crystal, symmetry, method, result
rhombohedral C2ScTa, "R-3m, no. 166", r2SCAN, density ρ 8.87 g cm⁻³; E_compound − E_competing phases -38 meV/atom; cohesive energy (E_coh) 7.63 eV atom⁻¹; total DOS at the Fermi energy 0.12 per eV per atom
triclinic F6Hg3Sn, "P-1, no. 2", r2SCAN+rVV10, density ρ 8.08 g cm⁻³; cohesive energy (E_coh) 3.06 eV atom⁻¹
hexagonal BaTe2Y, "P6_3/mmc, no. 194", PBEsol, density ρ 5.96 g cm⁻³; total DOS at the Fermi energy 0.49 per eV per atom
rhombohedral AgCs2Rb3Sb2, "R-3m, no. 166", r2SCAN+rVV10, density ρ 4.34 g cm⁻³; E_compound − E_competing phases 5 meV/atom; cohesive energy (E_coh) 2.13 eV atom⁻¹
hexagonal AlBaSi, "P-6m2, no. 187", r2SCAN, density ρ 3.82 g cm⁻³; E_compound − E_competing phases -30 meV/atom; cohesive energy (E_coh) 3.90 eV atom⁻¹; total DOS at the Fermi energy 0.46 per eV per atom
tetragonal Cu2Ga5Nb, "I4/mmm, no. 139", r2SCAN, density ρ 8.08 g cm⁻³; E_compound − E_competing phases 122 meV/atom; cohesive energy (E_coh) 3.66 eV atom⁻¹; total DOS at the Fermi energy 0.34 per eV per atom
trigonal CdLi2Se2, "P3m1, no. 156", r2SCAN+rVV10, density ρ 4.50 g cm⁻³; E_compound − E_competing phases 39 meV/atom; cohesive energy (E_coh) 3.10 eV atom⁻¹
ScMgRh4Tl2, P4/mmm, r2SCAN, density ρ 11.22 g cm⁻³; E_compound − E_competing phases -11 meV/atom; cohesive energy (E_coh) 4.44 eV atom⁻¹; total DOS at the Fermi energy 0.22 per eV per atom